Simulation summary

IrSbP (#14), (001) plane strained biaxially by -1.5% by HSE06 => computed band gap 1.4 eV
Al2AsSb (P-4m2), -1.2% biaxial strain in the (001) plane by r2SCAN => strain normal to the (001) plane 1.119 %